First-principles data

r²SCAN predicts that KNaSi₂O₅ (#14) has an rms displacement of Si along the a axis at 298 K of 0.076 Å, an RMS atomic displacement (Si, b axis, 298 K) of 0.081 Å, an rms vibrational amplitude of silicon in the c direction at 298 K of 0.087 Å, an rms displacement of O along the a axis at 298 K of 0.107 Å, an RMS atomic displacement (O, b axis, 298 K) of 0.106 Å and an rms vibrational amplitude of oxygen in the c direction at 298 K of 0.110 Å. HSE06 + spin-orbit coupling predicts that GaGeS (#166) has an intrinsic charge-carrier density (ni, 600 K) of 2.3e+16 cm^-3 and an intrinsic charge-carrier density (ni, 900 K) of 3.8e+17 cm^-3. r2SCAN+rVV10 predicts that C₆H₄CdN₄S₂ (#11) has a frequency of the highest phonon mode of 3192 cm-1, an arithmetic mean of the phonon frequencies of 865 cm-1, a Debye temperature from the first moment of the phonon density of states of 1659 K, a largest phonon DOS gap of 1028 cm-1, an E_ZPE of 160.8 meV per atom and a specific heat at constant volume at 298 K of 0.703 J/(g K). r²SCAN predicts that Hf₆Al₂N (#225) has a SC gap of 1.5 meV, a superconducting gap spread of 10 %, a London penetration depth λL of 120 nm, a coherence length of 14 nm, a phonon-enhanced Sommerfeld coefficient of 41 mJ/(K² mol of formula units) and a DOS at EF summed over both spin channels of 0.97 per eV per atom. HSE06 + spin-orbit coupling gives holes in GaAl₂(PO₄)₃ (#5) (remark: The holes are so heavy that they may hop rather than move in bands, which the calculation assumes) a thermopower S with 1e+18 carriers/cm³ at 300 K of 783 μV K⁻¹, a thermopower S with 1e+19 carriers/cm³ at 300 K of 584 μV K⁻¹, a thermopower S with 1e+20 carriers/cm³ at 300 K of 386 μV K⁻¹ and a thermopower S with 1e+21 carriers/cm³ at 300 K of 186 μV K⁻¹. r2SCAN+U predicts that MgMn2F6 (R-3) (at 300 K) has an ω at 50% κph accumulation of 45 cm-1 and an ω at 90% κph accumulation of 136 cm-1. r2SCAN + spin-orbit coupling predicts that electrons in TaPtGa (#216) (remark: The undoped crystal's own electrons and holes change the coefficient by 10 μV/K or more up to 10¹⁸ per cm³ at 900 K, and the second set's often at heavier doping and lower temperature too. Those values hang on the gap, and on giving electrons and holes the same relaxation time. HSE06 gives these bands a gap of 1.49 eV) has a thermopower S with 1e+18 carriers/cm³ at 600 K of -536 μV K⁻¹, a thermopower S with 1e+19 carriers/cm³ at 600 K of -340 μV K⁻¹, a thermopower S with 1e+20 carriers/cm³ at 600 K of -160 μV K⁻¹ and a thermopower S with 1e+21 carriers/cm³ at 600 K of -65 μV K⁻¹. r2SCAN+rVV10 predicts that Rb₂PtTe₂ (#71) has a distance between the nearest platinum and tellurium atoms of 2.65 Å and a distance between the nearest rubidium and tellurium atoms of 3.61 Å.